DFT results

monoclinic Ca3Ge2P4 (space group P2_1/c), vacancy on the P sublattice, Wyckoff position 4e at (0.0, 0.56, 0.75)
functional: r2SCAN with HSE06 band edges
remark: further charges may be stable
(+1/0) donor level above the valence band: 1.34 eV
(+1/0) donor level below the conduction band: 0.04 eV